We ran DFT (PBEsol) on Ca- and W-codoped o-ZrO2 (Pca2₁), Ca at 3.12% and W at 3.12% of the cation sublattice (stress-free, one quasi-random Zr30CaWO64 cell, uniform polarization reversal through the tetragonal structure) (remark: not checked against measurements) and found that its ferroelectric switching barrier is 31.5 meV per formula unit, its ΔE between final and initial polarization states, E_final − E_initial, with dopants kept on their original sites is -3.2 meV per formula unit and its ½ΔP on switching, c-axis component is 53.6 μC/cm2. We ran DFT (PBEsol) on vacancy-compensated Be-doped Pca2₁ Hf0.5Zr0.5O2, Be on 3.12% of cation sites and vacancies on 1.56% of O sites ((111) film at +2% biaxial strain, one quasi-random Zr16Hf15BeO63 cell, lowest unconstrained path found for polarization reversal in 32 formula units) (remark: not checked against measurements; the saddle is unconfirmed) and found that its ferroelectric switching barrier is 21.0 meV per formula unit. We ran HSE06 on r²SCAN+rVV10 geometries on ferroelectric Pca21-phase Hf0.5Zr0.5O2 with uncompensated V_O (1.56% of O sites) ((111) film at +2% biaxial strain, one quasi-random Hf16Zr16O63 cell, lowest unconstrained path found for polarization reversal in 32 formula units) (remark: not checked against measurements; the saddle is unconfirmed; may be too low; a path that begins at a vacancy wasn't tried) and found that its ferroelectric switching barrier is 25.0 meV per formula unit. When Ce-substituted wurtzite Zn0.67Mg0.33O (cation-site fraction 2.08%) with compensating cation vacancies (cation-site fraction 2.08%) (stress-free, one quasi-random Zn30Mg16CeO48 cell, uniform polarization reversal through the layered hexagonal structure) is calculated with DFT (PBEsol) (remark: not checked against measurements; probably an upper bound), the ferroelectric switching barrier is 61.0 meV per formula unit. We ran HSE06 on r²SCAN+rVV10 geometries on GaN (wurtzite), Be content 12.5% and Si content 12.5% of cation sites (stress-free, one quasi-random Ga36Be6Si6N48 cell, uniform polarization reversal through the layered hexagonal structure) (remark: not checked against measurements) and found that its ferroelectric switching barrier is 465.8 meV per formula unit. When HfO2 in the polar orthorhombic Pca2_1 structure with La replacing 6.25% of the cations and O vacancies on 1.56% (compensating) and 1.56% (uncompensated) of the O sites (stress-free, one quasi-random Hf30La2O62 cell, uniform polarization reversal through the tetragonal structure) is calculated with HSE06 on r²SCAN+rVV10 geometries (remark: not checked against measurements; the tetragonal structure is distorted), the ferroelectric switching barrier is 67.1 meV per formula unit. When vacancy-compensated Ga-doped Pca2₁ ZrO2, Ga on 6.25% of cation sites and vacancies on 1.56% of O sites ((111) film at -1% biaxial strain, one quasi-random Zr30Ga2O63 cell, lowest unconstrained path found for polarization reversal in 32 formula units) is calculated with DFT (r2SCAN) (remark: not checked against measurements; the polar phase is strongly distorted), the ferroelectric switching barrier is 16.2 meV per formula unit. We ran DFT (PBEsol) on AlN (wurtzite), Mg content 8.33% and Ti content 8.33% of cation sites ((0001) film at +3% biaxial strain, one quasi-random Al40Mg4Ti4N48 cell, lowest unconstrained path found for polarization reversal in 48 formula units) (remark: not checked against measurements) and found that its ferroelectric switching barrier is 63.0 meV per formula unit. We ran HSE06 on r²SCAN+rVV10 geometries on GaN (wurtzite), Ca content 8.33% and Si content 8.33% of cation sites ((0001) film at -2% biaxial strain, one quasi-random Ga40Ca4Si4N48 cell, uniform polarization reversal through the layered hexagonal structure) (remark: not checked against measurements) and found that its ferroelectric switching barrier is 629.5 meV per formula unit. We ran DFT (LDA) on ferroelectric Pca21-phase ZrO2 with uncompensated V_O (1.56% of O sites) ((111) film at 0% biaxial strain, Zr32O63 cell, uniform polarization reversal with oxygen crossing the cation planes, through Pbcm) (remark: not checked against measurements) and found that its ferroelectric switching barrier is 125.7 meV per formula unit, its ΔE between final and initial polarization states, E_final − E_initial, with dopants kept on their original sites is 0.2 meV per formula unit and its ½ΔP on switching, c-axis component is 64.9 μC/cm2. When vacancy-compensated Gd-doped Pca2₁ HfO2, Gd on 6.25% of cation sites and vacancies on 1.56% of O sites ((111) film at +2% biaxial strain, one quasi-random Hf30Gd2O63 cell, uniform polarization reversal with oxygen crossing the cation planes, through Pbcm) is calculated with HSE06 on r²SCAN+rVV10 geometries (remark: not checked against measurements), the ferroelectric switching barrier is 196.9 meV per formula unit. We ran DFT (LDA) on Si- and Ti-codoped o-ZrO2 (Pca2₁), Si at 3.12% and Ti at 3.12% of the cation sublattice (stress-free, one quasi-random Zr30SiTiO64 cell, uniform polarization reversal with the polar and spacer layers swapping roles) (remark: not checked against measurements; the polar phase is strongly distorted) and found that its ferroelectric switching barrier is 0.8 meV per formula unit, its ΔE between final and initial polarization states, E_final − E_initial, with dopants kept on their original sites is -0.6 meV per formula unit and its ½ΔP on switching, c-axis component is 39.2 μC/cm2.